Calculated properties

the reaction Cu(dmap)2(g) + 2 Al(C2H5)3(g) → CuAl2(s) + Hdmap(g) + CH3N(CH3)CH2C(CH3)O(g) + 6 C2H4(g) + 3 H2(g) (Hdmap: 1-dimethylamino-2-propanol, dmap: 1-dimethylamino-2-propoxide) was studied in r2SCAN+rVV10//rev-vdW-DF2 (remark: this method missed its lab check, putting depositions too far uphill), where its electronic reaction energy equals 5.12 eV, its reaction free energy with each gas at 1 bar (200 °C) equals -1.08 eV, its reaction free energy with each gas at 1 bar (300 °C) equals -2.19 eV and its reaction free energy with each gas at 1 bar (400 °C) equals -3.28 eV.

an isolated pair of neutral Ne and S atoms (lowest electronic state found, relative to the separate atoms) was studied in scalar-relativistic r2SCAN (remark: not checked against measurements), where its interaction energy (2.4 Å apart) equals 0.247 eV, its interaction energy (2.6 Å apart) equals 0.100 eV and its interaction energy (2.8 Å apart) equals 0.034 eV.

Within HSE06 ΔSCF on r2SCAN+rVV10 geometries, a surface O atom (bonded to H and 2 Zn; accepting an H bond from O; 0.2 Å above the adsorbate-free surface's top heavy atom) beside reacted acetic acid (split into C2H3O2 (on Zn) and H (on O)) on hydroxylated wurtzite ZnO(0001), with 5.6 bridging OH per nm² (coverage 0.92 per nm²) (remark: the slab has an unscreened polarization field; the slab's own field lowers the top's lines by roughly 0.2 eV against the substrate's; other products may be lower) is found to have a core-level O 1s binding energy (from the vacuum level of the adsorbate-free surface, calibrated to one measured line) of 534.67 eV and a core-level O 1s binding-energy shift (relative to the substrate's own line) of 1.55 eV.

Within transition-state theory on r2SCAN-D4//PBE0-D3(BJ), the gas-phase reaction CuCp2 + H2O → CuCp(OH) + CpH (remark: not checked against measurements; the saddle lies below the separated products; the barrier from the reactants' complex may be much higher) is found to have a log10 of the rate per molecule in s⁻¹ under 100 Pa of the co-reactant (200 °C) of -1.3, a log10 of the rate per molecule in s⁻¹ under 100 Pa of the co-reactant (300 °C) of -0.6 and a log10 of the rate per molecule in s⁻¹ under 100 Pa of the co-reactant (400 °C) of -0.2.

the surface reaction SiHCl2(a) → SiHCl(a) + Cl(a) on the Si termination of TiSi(210) (unit cell axes b < c < a) was studied in optB88-vdW//rev-vdW-DF2 (remark: not checked against measurements), where its reaction energy (each species adsorbed separately) equals -0.08 eV.

Within HSE06 on r2SCAN geometries, an O atom (bonded to 3 In and 1 Zn at 1.97 to 2.20 Å) in amorphous InGaZnO_x (In/Ga/Zn molar ratio 4/2/3) (pristine, quenched model 1) (remark: such values missed their lab check; a learned potential made the glass) is found to have a quadrupole coupling C_Q of ¹⁷O of -1.81 MHz.

an O vacancy near the interface of amorphous HfO2 on amorphous SiO2 (3.1 Å into the amorphous SiO2 from interface 1, at a site bonded to 2 Si) was studied in HSE06 (remark: one site in one model; a metastable level; this method missed its lab check), where its transition level above valence band of amorphous HfO2 (+2/+1) equals 3.21 eV, its transition level below conduction band of amorphous HfO2 (+2/+1) equals 2.34 eV, its transition level above valence band of amorphous SiO2 (+2/+1) equals 4.01 eV, its transition level below conduction band of amorphous SiO2 (+2/+1) equals 3.47 eV, its transition level above valence band of amorphous HfO2 (+1/0) equals 2.32 eV and its transition level below conduction band of amorphous HfO2 (+1/0) equals 3.24 eV.

the gas-phase EI fragmentation pathway TeO2F2 + e⁻ → TeOF2 + O⁺ + 2e⁻ was studied in PBE0-D3(BJ)//ωB97X-D3(BJ) (remark: not checked against measurements), where its thermochemical threshold energy at 0 K equals 15.58 eV.